Simulation summary

## interstitial Cl in amorphous In-Ga-Zn oxide (In:Ga:Zn = 5:1:6), at a site where it rests at charge -1 as a chloride ion, with Cl bonded to Zn at 2.33 Å, Zn at 2.47 Å, Zn at 2.65 Å, Fermi level at the conduction band minimum, against ½Cl2
HISS results
remark: a learned potential made the glass; not checked against measurements; one site in one model
charged-state formation energy (q = -1): -0.76 eV

## gaseous NFBr, name: bromofluoronitrogen
ωB97M-V without VV10//ωB97X-D3(BJ) results
electric dipole moment: 0.98 D

## melt-quenched amorphous InGaZnO4 (quench rate 270 K/ps), O atom (bonded to 1 In and 2 Ga; 3.43 Å from the defect) at an O vacancy (charge +2; the missing O was bonded to 2 In and 1 Ga; nearest metals In at 2.6 Å, In at 2.6 Å, Zn at 2.8 Å, In at 2.9 Å and Ga at 3.1 Å)
DFT-r2SCAN results
remark: not checked against measurements; a learned potential made the glass; without the cell's charged background, about 0.2 eV higher per unit of positive charge; with the core hole its sign may differ
initial-state O 1s core-level shift (CLS) from the mean O binding energy in the defect-free film: 0.72 eV
O 1s binding energy shift in the initial-state approximation, relative to the same atom without the defect: 0.44 eV

## α-Al2O3(0001) (hydroxylated, 15.3 μ-OH/nm²), ordered monolayer of the aminosilane C15H35NSi (O-H* + R-SiMe2(NMe2) → O-SiMe2R* + HNMe2, R = undecyl), packing density 3.41 molecules/nm², 2 per supercell
r2SCAN+rVV10 on rev-vdW-DF2 geometries results
remark: not checked against measurements
reaction energy per molecule relative to the uncoated surface and gas-phase molecules (negative = favorable): -0.29 eV

## rhombohedral Sb2Te3 (space group R-3m), Zr on Sb's site
r2SCAN+rVV10 results
dNN(Zr–Te) at q = +1: 2.94 Å
off-centre displacement of the Zr atom at charge +1: 0.17 Å

## one V atom on free-standing monolayer 1H-TaS2 with one S vacancy in the upper face
r2SCAN+rVV10 on rev-vdW-DF2 geometries results
remark: not checked against measurements; noisy, as this method makes the sheet falsely magnetic
top-to-bottom penetration barrier (Eb) from the as-landed adsorbed state: 2.26 eV
permeation barrier through the sheet from the lower side, relative to the adsorption site where the atom lands: 2.37 eV

## gaseous PMe2(NiPr2)
PBE0-D3(BJ) results
P-C bond length (central atom to ligand): 1.840 Å
P-N bond length (central atom to ligand): 1.692 Å
q_IAO of the central P: 0.70 e
QTAIM charge on the central P: 1.79 e

## germanium, Va_Ge–Va_Ge pair, at the measured lattice, charge -2, spin 1, about C2h symmetry, nucleus: Ge with 4 Ge at 2.45 to 2.46 Å, 6.19 Å from the atom with the most spin, mean of 4 alike
PBEsol on HSE06 geometries results
remark: the ground state is unsure; probably depends on the cell's size; the isotropic part lacks core polarization
⁷³Ge Fermi contact hyperfine interaction: -2.74 MHz
⁷³Ge anisotropic hf coupling A_aniso (A∥ = A_iso + 2A_aniso): -0.16 MHz

## Cu–La pair (neutral atoms, isolated), lowest state found, referenced to the free atoms
scalar-relativistic PBE0 results
remark: not checked against measurements
pair interaction energy at an interatomic distance of 1.3 Å: 37.71 eV
pair interaction energy at an interatomic distance of 1.4 Å: 23.77 eV
pair interaction energy at an interatomic distance of 1.5 Å: 14.77 eV
pair interaction energy at an interatomic distance of 1.6 Å: 8.945 eV
pair interaction energy at an interatomic distance of 1.8 Å: 2.762 eV
pair interaction energy at an interatomic distance of 2 Å: 0.163 eV

## the reaction SiHN(CH3)2* → SiN(CH3)2* + H* on Mo(110)
harmonic transition-state theory on rev-vdW-DF2 results
remark: this method missed its lab check on barriers
log10 of the forward rate coefficient in s⁻¹ at 200 °C: 13.0
log10 of the forward rate coefficient in s⁻¹ at 300 °C: 13.0
log10 of the forward rate coefficient in s⁻¹ at 400 °C: 13.0
common logarithm of the rate constant of the back reaction in s⁻¹ per site, at 300 °C and unit coverages: 9.5

## gallium arsenide, Mg_Ga, atoms exchanged with reservoirs of the pure elements
rev-vdW-DF2 with HSE06 band edges results
remark: not checked against measurements
formation energy ΔEf with the Fermi level at the center of the bandgap: 0.03 eV
favored charge state for the Fermi level at the gap center: -1 e

## gas-phase reaction HfEt4 + HF → HfEt3F + C2H6
CCSD(T)//PBE0-D3(BJ) results
heat of reaction at 298 K (ΔH, negative if exothermic): -251.0 kJ/mol